DFT results

formula & case & method & remark & result \\
\hline
CF₂ on H-terminated Si(110), all top-layer Si dangling bonds capped by H & coverage 0.80 per nm², intact & RPBE-D3//r²SCAN+rVV10 & not checked against measurements; at best metastable, as a reacted form is lower in r2SCAN+rVV10; a bond of the surface opens & adsorption energy (negative if bound) -0.18 eV \\
CH₂F₂ on α-cristobalite SiO₂(101) with 4.9 single silanols per nm² & coverage 0.61 per nm², intact & rev-vdW-DF2//r²SCAN+rVV10 & the same calculation in r2SCAN+rVV10 missed its lab check & adsorption energy (negative if bound) -0.30 eV \\
Cr(CO)6 adsorbed on bare C54-TiSi2(001) & coverage 0.64 per nm², intact & rev-vdW-DF2 & not checked against measurements; the thin slab distorts; the surface is metastable, as it has a lower form & adsorption energy (negative if bound) -2.67 eV \\
H₂* on Ru(101̄5) at an EtCp precoverage of 2.4 nm⁻² & 1.69 nm² cell & r²SCAN+rVV10//rev-vdW-DF2 & the same calculation in rev-vdW-DF2 missed its lab check on clean surfaces; it may split as it lands & adsorption energy (negative if bound) -0.38 eV \\
Mo(CO)6 adsorbed on TiN(111), with a full layer of NH in the places of the next N & coverage 1.08 per nm², intact & r²SCAN+rVV10 & not checked against measurements; an idealized termination & adsorption energy (negative if bound) -0.45 eV \\
AlMe2Cl adsorbed on bare tetragonal SrTiO3(001), TiO2-ended & coverage 0.83 per nm², intact & ωB97M-V//r²SCAN+rVV10 & not checked against measurements; partly dissociated, with a bond stretched by over 18%; the real surface's reconstruction is left out; counts from the monomer, though the vapour can be largely dimers; at best metastable, as a reacted form is lower in r2SCAN+rVV10 & adsorption energy (negative if bound) -2.93 eV \\
BiMe3 adsorbed on hydroxylated α-Al2O3(0001), with 15.3 bridging OH per nm² & coverage 0.73 per nm², intact & RPBE-D3//r²SCAN+rVV10 & not checked against measurements & adsorption energy (negative if bound) -0.59 eV \\
CH₃Cl on Mo(111) & - & rev-vdW-DF2 & this method missed its lab check & adsorption energy (negative if bound) -0.60 eV; formation energy (against CH4(g), HCl(g) and H2(g)) 0.25 eV \\
H₂S/Ge(111)-(2×2) adatom/rest-atom reconstruction (bare) & coverage 0.60 per nm², intact & ωB97M-V//r²SCAN+rVV10 & the same calculation in r2SCAN+rVV10 missed its lab check; at best metastable, as a reacted form is lower in r2SCAN+rVV10 & adsorption energy (negative if bound) -0.36 eV \\
pyridine adsorbed on bare InP(110) & coverage 0.68 per nm², intact & ωB97M-V//r²SCAN+rVV10 & the same calculation in r2SCAN+rVV10 missed its lab check & adsorption energy (negative if bound) -1.35 eV \\
EtOH adsorbed on fluorinated monoclinic HfO2(-111), with 18.3 F per nm² & coverage 0.76 per nm², intact & RPA@PBEsol//r²SCAN+rVV10 & not checked against measurements; the surface is metastable, as it has a lower form; a bond of the surface opens & adsorption energy (negative if bound) -1.35 eV \\
benzene adsorbed on amorphous Si2N2O with 1.7 NH2, 3.4 OH and 3.4 NH per nm² & coverage 0.85 per nm², intact & rev-vdW-DF2//r²SCAN+rVV10 & not checked against measurements; one small patch, and a learned potential made the glass; the surface is metastable, as it has a lower form & adsorption energy (negative if bound) -0.44 eV \\
Hf(OMe)4 adsorbed on hydroxylated anatase TiO2(001), with 4.7 terminal OH per nm² & coverage 0.78 per nm², intact & r²SCAN+rVV10 & not checked against measurements; the real surface's reconstruction is left out; counts from the monomer, though the vapour can be largely dimers & adsorption energy (negative if bound) -2.80 eV \\
(benzene)(1,3-cyclohexadiene)ruthenium adsorbed on amorphous Si3N4 with 4.3 NH2 and 4.3 NH per nm² & coverage 0.86 per nm², intact & ωB97M-V//r²SCAN+rVV10 & not checked against measurements; one small patch, and a learned potential made the glass; the surface is metastable, as it has a lower form & adsorption energy (negative if bound) -1.05 eV \\
SiF₂(ads) on NbSi₂(101̄2) with Si termination & - & RPBE//rev-vdW-DF2 & the same calculation in rev-vdW-DF2 missed its lab check & adsorption energy (negative if bound) -1.38 eV; formation energy (against HF(g), SiH4(g) and H2(g)) -2.27 eV \\
CO on a distorted clean cubic TaN(100) surface & coverage 0.65 per nm², intact & r²SCAN+rVV10 & this method missed its lab check; the thin slab distorts; the surface is metastable, as it has a lower form; at best metastable, as a reacted form is lower in r2SCAN+rVV10; a bond of the surface opens & adsorption energy (negative if bound) -2.62 eV \\